Computed values

HSE06 hybrid DFT run on V_O–H complex near the SiO2/polar GaN interface, 5.8 Å into the amorphous SiO2 from interface 1, the Ga face, (0001), of GaN against SiO2 (remark: one site in one model; the passivant doesn't stay bonded at the defect; the defect moves or rebonds away from this site; not checked against measurements) finished: binding energy (positive if bound) relative to interstitial H 3.9 Å into the amorphous SiO2 (Fermi level at the VBM of GaN) = -0.23 eV, binding energy (positive if bound) relative to interstitial H 3.9 Å into the amorphous SiO2 (Fermi level at mid-gap of GaN) = -0.23 eV